Computed values

Ti(N(CH3)2)Cl adsorbed on Si-terminated C54-TiSi2(111) / rev-vdW-DF2 / shortest bond from adsorbate Ti to surface Si 2.56 Å / shortest bond from adsorbate Ti to surface Ti 2.82 Å / shortest bond from adsorbate N to surface Si 1.85 Å / Ti-N bond length within the adsorbate 2.21 Å / C-N bond length within the adsorbate 1.48 Å / Ti-Cl bond length within the adsorbate 2.26 Å